Calculated properties

Task: estimate the DFT-r2SCAN result for Mg2IrGe2 (C2/m).
Answer: 5d-projected electron count per Ir site in the occupied bands 8.4, centroid of the occupied Ir 5d PDOS (E_F = 0) -3.04 eV, 4s-projected electron count per Ge site in the occupied bands 1.6, centroid of the occupied Ge 4s PDOS (E_F = 0) -9.02 eV, 4p-projected electron count per Ge site in the occupied bands 3.3 and centroid of the occupied Ge 4p PDOS (E_F = 0) -3.56 eV

Q: What does DFT-r2SCAN give for double perovskite Ba₂HoSbO₆ (remark: 4f levels left out)?
A: The band-gap shift per unit pressure is 80.1 meV/GPa, the calculated derivative of the band gap with respect to ln V is -11.8 eV, the calculated hydrostatic deformation potential of the lowest direct gap (dE/d ln V) is -11.8 eV and the bulk modulus of elasticity is 148 GPa.

Task: estimate the DFT-r2SCAN result for cubic GdAuPb (F4̄3m).
Answer: ε″ (interband, 3 eV) 15 and ε″ (interband, 5 eV) 6.9

Q: What does DFT-HSE06 give for monoclinic RbLiHgBr₄ (P2₁/m)?
A: The calculated smallest direct band-gap energy E_g,dir is 3.30 eV, the calculated band gap with SOC is 3.24 eV and the calculated SOC-corrected minimum direct gap is 3.24 eV.